Compound  Space group  Functional  Result
monoclinic Au3AgCa6  P21/m, no. 11  r2SCAN  plasma energy 2.48 eV; root mean square (RMS) electron velocity on the Fermi surface 3.17 ×10⁵ m/s; ρ0λ product 27.3 ×10⁻¹⁶ Ω m²; minimum plasma frequency 2.27 eV; max. plasma freq. 2.76 eV; electrical resistivity times electron mean free path (ρ·λ) for transport along the best axis 22.0 ×10⁻¹⁶ Ω m²
trigonal TbCaCsCl6  P312, no. 149  r2SCAN+rVV10 shifted to the HSE06 gap  RI (long-wavelength limit) 1.61; optical dielectric constant 2.58; index of refraction at 589 nm 1.63; optical birefringence (λ → ∞) 0.004; refractive-index anisotropy at 589 nm 0.004; Abbe number (νd) 44
hexagonal Ga3AuPt2Mg3  P-62m, no. 189  r2SCAN  electronic density of states at the Fermi level N(EF) 0.32 per eV per atom
Sc3Pd2Pt  P-3m1  r2SCAN  ε2^inter(3 eV) 3.7; ε2^inter(5 eV) 15